{"compound": "tantalum carbide Ta8C5", "space_group": "R-3m, no. 166", "method": "MACE-MPA-0 (machine-learned potential)", "single-crystal elastic constant C44 [GPa]": 71.25, "maximum zone-centre phonon frequency ω_max of the modelled cell [cm⁻¹]": 676.8}
{"compound": "Sc2Ge2Te5", "space_group": "P-3m1, no. 164", "system": "neutral Ge_Sc, relative to the pure elements, supercell of 36 atoms", "method": "PET-OMAD-S (machine-learned potential)", "remark": "doubtful: it includes the strain energy of another functional's geometry", "defect formation enthalpy ΔH_f [eV]": 2.61}
{"compound": "indium aluminum antimonide InAl2Sb3", "space_group": "Imm2, no. 44", "system": "(010) slab, 20.2-Å-thick slab", "method": "DFT-PBE", "computed minimum direct band gap [eV]": 0.879}
{"compound": "indium gallium selenide InGaSe2", "space_group": "P3m1, no. 156", "system": "nanosheet, 1 layer thick", "method": "r2SCAN+D3(BJ)", "computed electronic band gap [eV]": 2.03}
{"compound": "rock-salt HfN", "space_group": "Fm-3m", "method": "WC", "electronic density of states near the Fermi level (within about 0.2 eV) [states/eV per atom]": 0.311, "Fermi-surface average of v_F [10⁵ m/s]": 10.76}
{"compound": "Cd3Zn2O5", "space_group": "R-3m", "system": "neutral O vacancy (site 2 of 3), 30-atom cell", "method": "vdW-DF-cx", "electronic density of states near the Fermi level (within about 0.4 eV) [states/eV per atom]": 0.051}
{"compound": "Cd2SSe", "space_group": "P3m1", "system": "(11-20) surface, 6.3 Å film", "method": "DFT-PBEsol", "computed electronic band gap [eV]": 1.88}
{"compound": "silica (SiO2)", "space_group": "R32, no. 155", "system": "C_Si, 1 of 9 replaced", "method": "DFT-PBE", "energy of substitution [eV]": 6.15}
{"compound": "tungsten disulfide (WS2)", "system": "P_S in a sheet, 1 of 24 replaced", "method": "DFT-PBEsol", "remark": "doubtful", "vacuum work function [eV]": 5.75}
{"compound": "6H-silicon carbide", "system": "Bi_Si (site 1 of 3), 1 of 24 replaced", "method": "DFT-PBEsol", "cell length a [Å]": 3.110, "lattice parameter c [Å]": 15.26, "mean distance between the dopant and its 4 nearest neighbours [Å]": 2.140, "change in average atomic volume [%]": 2.576}
{"compound": "CsRbB2C14", "space_group": "Cm", "system": "neutral B vacancy, 36-atom cell", "method": "revPBE", "cell spin magnetic moment [Bohr magnetons]": 1, "maximum atom-resolved spin moment [Bohr magnetons]": 0.628}
{"compound": "alpha-CdSO4", "space_group": "Pmn21", "system": "(100) surface, 9.8 Å film", "method": "DFT-PBE", "electron affinity [eV]": 4.58}
{"compound": "molybdenum ditelluride (MoTe2)", "system": "nanosheet", "method": "DFT-PBEsol", "lattice parameter b [Å]": 6.301, "mean nearest-neighbor separation [Å]": 2.725, "vertical distance between the top and bottom atoms [Å]": 4.142, "mean interatomic distance between molybdenum and its 8 nearest neighbouring atoms [Å]": 2.774}
{"compound": "zincblende SiSn", "system": "(110) slab, H-capped slab of thickness 8.6 Å", "method": "HSE06@PBE", "electron affinity [eV]": 3.17}
{"compound": "TiSiGe", "space_group": "P2/c, no. 13", "system": "(001) slab, 12.0-Å-thick slab", "method": "DFT-r2SCAN", "electronic density of states near the Fermi level (within about 0.2 eV) [states/eV per atom]": 0.533}
{"compound": "TaSi3C4", "space_group": "P3m1", "system": "neutral C-on-Si antisite (site 1 of 3), 32-atom cell", "method": "DFT-PBE", "average displacement of first-nearest-neighbor atoms away from the defect site [Å]": -0.222, "maximum change in position of a host atom [Å]": 0.233}